We ran LAK on r2SCAN geometries on the nearest metal to an H on metal at an O vacancy holding two H (charge +2) in amorphous In-Ga-Zn oxide (In:Ga:Zn = 2:3:1) (remark: such values missed their lab check; a learned potential made the glass; some sites include a lasting rearrangement of the glass) and found that its mean absolute ⁷¹Ga NQCC (C_Q) across 8 sites where that atom is Ga is 17.2 MHz, its ⁷¹Ga nuclear quadrupole coupling constant C_Q (smallest absolute value, 8 sites with Ga in that position) is 7.0 MHz, its highest gallium-71 quadrupolar coupling magnitude C_Q across 8 sites where the atom is gallium is 28.0 MHz and its standard deviation (1σ) of the magnitude of the ⁷¹Ga quadrupolar coupling constant C_Q over 8 sites where that atom is Ga is 7.3 MHz.
We ran HSE on O interstitial near the amorphous HfO2/amorphous InGa3Zn2O8 interface (1.0 Å into the amorphous InGa3Zn2O8 from interface 2, bonded to 1 Hf + 1 In + 2 O at charge +2, bonded to 2 Hf + 1 In at charge -2, Fermi level at the VBM of amorphous InGa3Zn2O8, against O2 molecules) (remark: one site in one model; not converged with the cell's size; not checked against measurements) and found that its ΔH_f (q = +2) is -0.66 eV.
When the removal of one surface atom as GeH4(g) on Ge(111), with one H on each top Ge atom, after adsorbing 3.2 H per nm² (1.25 nm² cell) is calculated with RPBE//r2SCAN+rVV10 (remark: not checked against measurements; a rebuilt layer, which a real surface needn't reach; an upper bound), the ΔE_rem (minimum over sites found, any ligands supplied by the surface) is 0.65 eV.
We ran HSE on N-on-O substitutional defect near the amorphous Al2O3/amorphous InGa3Zn2O8 heterointerface (z = 6.3 Å into a-InGa3Zn2O8 (z = 0 at interface 1), bonding neighbors: 1 Ga, 2 In, 1 Zn) (remark: one site in one model; the glass itself may hold the carrier; includes a wider rearrangement of the stack; not converged with the cell's size; an unsure charge correction; this method missed its lab check) and found that its ε(+3/-1) − E_VBM, a-Al2O3 is 2.17 eV and its E_C − E_t (+3/-1, a-Al2O3) is 3.27 eV.
When an isolated Al adatom at the A-type step (square microfacet) of Zr(0001) is calculated with transition-state theory on r2SCAN+rVV10 with PBEsol's prefactor (remark: this method missed its lab check on barriers; the slab's magnetism may be an artefact), the jump rate per path over the step edge to the lower terrace at 25 °C is 9.7e-09 s⁻¹, the jump rate per path over the step edge to the lower terrace at 100 °C is 0.00014 s⁻¹, the jump rate per path over the step edge to the lower terrace at 250 °C is 8.1 s⁻¹ and the jump rate per path over the step edge to the lower terrace at 400 °C is 3500 s⁻¹.
When an O vacancy near the interface of SiO2 on 4H-SiC(1-100) (4.4 Å into the amorphous SiO2 from interface 1, at a site bonded to 2 Si) is calculated with TASK (remark: one site in one model; shallow levels aren't counted), the lowest-formation-energy charge state with the Fermi level at the valence band edge of 4H-SiC is 2 e and the thermodynamically stable charge state with the Fermi level at the 4H-SiC CBM is 0.00 e.
We ran r²SCAN on Ru substituting for Al at the coincidence interface of Al3Sc(111) with O-terminated α-quartz SiO2(0001) (substituting on the most open Al site, one solute atom per 0.87 nm², matched at 3:4 surface cells, rotated by 30°, SiO2 strained by 1.7% and 1.7%) (remark: not checked against measurements; an idealized interface, with no sites tried inside the SiO2; the partner has distorted; a lower structure may exist) and found that its energy change on moving the solute from a substitutional site in bulk Al3Sc to the segregation site is 0.60 eV.
We ran HSE06 ΔSCF on r2SCAN geometries on a niobium-on-titanium substitution (Nb_Ti) in tetragonal strontium titanate (charge +1, atom: Sr with 12 O at 2.65 to 2.88 Å, 3.4 Å from the defect) (remark: such values missed their lab check, which had only other elements) and found that its Sr 3d core-level shift relative to the perfect crystal is 0.06 eV.
When the gas-phase protolysis YCl3 + (CH3)2NNH2 → Y(CH3N(CH3)NH)Cl2 + HCl is calculated with ωB97X-D3(BJ), the Y–Cl bond distance (reacting bond, first reactant) is 2.43 Å, the Mayer bond order of the first reactant's reacting yttrium–chlorine bond is 1.02, the Hirshfeld charge q_Y in reactant 1 is 0.87 e, the r(H-N) for the reacting bond of reactant 2 is 1.01 Å and the Mayer's bond order for the reacting hydrogen-nitrogen bond in the second-listed reactant is 0.99.
We ran ωB97M-V//ωB97X-D3(BJ) on gaseous MnCp(CO)2(NH3) (name: amminedicarbonyl(cyclopentadienyl)manganese) (remark: not checked against measurements; the double hybrid and the other functionals disagree) and found that its IP_ad is 6.06 eV and its adiabatic EA (anion relaxes to weakly associated fragments) is 0.47 eV.
When Ag on Zn's site next to Cl on S's site in zinc-blende ZnS (space group F-43m) (in its lowest form at each charge) is calculated with HSE (remark: not checked against measurements), the minimum principal component of the elastic dipole tensor for q = 0 (positive = expansive) is 5.0 eV, the intermediate eigenvalue of the elastic dipole tensor in charge state 0 (positive for lattice expansion) is 6.5 eV and the highest principal component of the elastic dipole tensor, P_max (charge state 0, positive for expansion of the host) is 6.5 eV.
When a Ga atom (bonded to 4 O at 1.81 to 1.86 Å) in amorphous mixed oxide of indium, gallium and zinc in the atomic proportions 1:1:2 (undefected host, quenched structure no. 8) is calculated with r2SCAN with semicore states (remark: such values missed their lab check; a learned potential made the glass), the ⁷¹Ga QCC (C_Q) is 11.1 MHz.
We ran r2SCAN on r2SCAN+rVV10 geometries on an O atom (bonded to C; one of 2 alike) of intact adsorbed tricarbonyl(1,3-cyclohexadiene)ruthenium on hydroxylated monoclinic ZrO2(-111), with 4.5 bridging OH per nm² (coverage 0.75 per nm²) and found that its Bader charge on O in the ground state is -1.15 e, its O Bader charge (core-hole state, incl. hole charge) is -0.68 e and its adsorbate's uptake of Bader electrons in response to core ionisation (overstates the charge transfer) is 0.08.
We ran rev-vdW-DF2//r2SCAN+rVV10 on the reaction O-H* + Ti(OiPr)4 → O-Ti(OiPr)3* + iPrOH (first ligand exchange) on hydroxyl-terminated β-Ga2O3(010), 5.8 terminal OH and 5.8 bridging OH per nm² (A = 1.37 nm² per surface cell) (remark: r2SCAN+rVV10 missed its lab check on barriers; the path ends above the lowest product, and the step's own rise may be far lower) and found that its max(E_j − E_i) over all states i and later states j of the reaction path, including the desorbed state is 1.19 eV.
When Sn on Hf's site next to interstitial Cu in monoclinic HfO2 (space group P21/c) (charge +2, spin 1/2, about C1 symmetry, nucleus: Cu with 4 O at 1.90 to 1.93 Å, 1 Sn at 2.53 Å and 1 Hf at 2.56 Å, part of the defect and with the most spin) is calculated with HSE, the N↑ − N↓ in the atom's Voronoi cell is 0.647 electrons, the N_p↑ − N_p↓ in the atom's PAW sphere is -0.006 electrons and the d-projected spin magnetization within the atom's PAW sphere is 0.667 electrons.
When a platinum-on-hafnium substitution (Pt_Hf) in ordered Hf0.5Zr0.5O2 (space group Pc, No. 7) (polar orthorhombic phase, Hf and Zr in alternate (001) planes, charge -3, spin 1/2, about C1 symmetry, nucleus: Zr with 7 O at 2.07 to 2.32 Å, 3.9 Å from the atom with the most spin) is calculated with HSE (remark: hardly checked against measurements for such a metal; this charge is never the stable one; the isotropic part is numerically unsure by about 3 MHz; the isotropic part lacks core polarization), the ⁹¹Zr isotropic hyperfine coupling constant is -6.30 MHz.
We ran DD-RSH-CAM on a Bi-for-Al substitution in ordered In₀.₂₅Al₀.₇₅P (space group P-43m, No. 215) (an ordered alloy) and found that its most positive stable charge state is 2 e and its lower limit of the stable charge states is 0.00 e.
When H3O⁺-mediated Si–N hydrolysis in the SiN_x cluster model SiF3-N(SiH3)2 in aqueous acid (with 4 extra explicit water molecules and 1 M etchant, via an associative route) is calculated with PBE0-D3(BJ)/SMD//B3LYP-D4 (remark: this method missed its lab check; probably too high, as the hydronium must stay beside the bond), the Gibbs free energy of the product complex relative to the separated reactants at 25 °C is -7.3 kJ/mol.
When the carbon–phosphorus complex (C_N–P_Si) in sinoite (disilicon dinitride oxide) (lowest formation energy configuration for each q) is calculated with DD-r2SCAN (remark: the supercell may bias an open shell's anisotropy; not checked against measurements), the lowest diagonal component of the elastic dipole tensor in its principal axes, for charge state +1 and a Fermi level at the valence band edge (positive if it swells the crystal) is -6.4 eV, the second-largest principal value of the elastic dipole tensor P_ij at q = +1 with the Fermi level at the valence band edge (positive sign for expansion) is -0.8 eV and the largest elastic dipole eigenvalue at charge +1, Fermi energy at the valence-band maximum (positive if the lattice expands) is -0.6 eV.
When Mn substituting for Al at the Σ9 (221)[1-10] symmetric tilt grain boundary in CsCl-type RuAl (1.25 solute atoms per nm²) is calculated with r²SCAN (remark: the solute's site lies off the boundary plane), the shortest manganese-ruthenium distance is 2.51 Å, the shortest manganese-aluminum distance is 2.71 Å, the Bader-analysis charge state of the manganese solute (negative = electrons gained) is 0.69 e, the solute-induced expansion normal to the boundary (relative to the clean boundary) is 0.00 Å and the manganese solute magnetic moment is 3.32 μ_B.
We ran HSE06 on r2SCAN geometries on a Ga atom (neighbours O at 1.81, 1.82, 1.82 and 1.90 Å; nearest metal Ga at 2.67 Å; 2.28 Å from the defect) at interstitial H (charge +1; as a hydroxyl; nearest metals Ga at 2.3 Å, In at 2.6 Å, Ga at 2.7 Å, In at 2.9 Å and In at 2.9 Å) in a-InGaO (In:Ga = 1:5) (remark: such values missed their lab check; a learned potential made the glass; the sign means little, as η is near 1) and found that its ⁷¹Ga QCC (C_Q) is -21.4 MHz and its asymmetry parameter η of the electric field gradient tensor is 0.96.
When a cadmium-on-tin substitution (Cd_Sn) in cassiterite (tin dioxide) (charge -1, spin 1/2, about C2h symmetry, nucleus: Sn with 6 O at 1.98 to 2.08 Å, 3.89 Å from the atom with the most spin, mean of 2 alike) is calculated with PBEsol on HSE06 geometries (remark: the isotropic part lacks core polarization), the isotropic ¹¹⁹Sn hyperfine coupling constant A_iso is 20.5 MHz and the ¹¹⁹Sn dipolar hyperfine coupling T (A∥ = a_iso + 2T) is -0.80 MHz.
We ran r2SCAN+rVV10 on the reaction H2O(g) → OH* + H* (dissociative adsorption; OH goes to the Sn atom and H to the Ge atom) at the two atoms of one dimer (bare Ge and bare Sn) on 2×1-reconstructed Ge(001), otherwise H-terminated (A = 2.56 nm² per surface cell) (remark: not checked against measurements) and found that its adsorption energy prior to reaction, negative for binding is -0.61 eV and its overall reaction energy, from the separated reactants to the product is -1.05 eV.
We ran GGA-PBEsol on a supported Nb_6 cluster on a single layer of WSe2 (lowest-energy structure found, unreacted with the surface) (remark: the same calculation in r2SCAN+rVV10 missed its lab check; the intact adatom is only metastable) and found that its E_b/n relative to isolated adatoms (positive = attractive) is 3.00 eV.